- Hf₂Zr₂Os₂PdPtSb₄ in Pmm2, (100) facet: r²SCAN work function 4.03 eV
- Mg₁₀N in R3̄m, (101̄1) facet: r²SCAN work function 3.53 eV
- tantalum phosphide in I4₁md, (110) facet: r²SCAN work function 3.95 eV
- ScTc₂SiC in Cmcm, (102) facet: r²SCAN work function 4.30 eV
- CaCo₂Ni₂ in I4/mmm, (101) facet: r²SCAN work function 3.05 eV
- Nb3W in Fm-3m, (110) surface: r²SCAN work function 4.59 eV
- trititanium aluminide in P6₃/mmc, (202̄1) facet: r²SCAN work function 4.10 eV
- ordered Sr₀.₅Ca₀.₅Ga₂ in P6/mmm, (101̄2) facet: r²SCAN work function 3.27 eV
- Y₂MoRu₃ in R3̄m, (112̄3) facet: r²SCAN work function 3.60 eV
- LiLaMg₂ in Cmcm, (010) facet, another cut of the same face: r²SCAN work function 2.70 eV
- Ca5Sm2Rh in P21/m, (100) surface: GGA-PBEsol work function 2.81 eV
- thallium monotelluride in Fm3̄m, (311) facet: r2SCAN+rVV10 work function 5.13 eV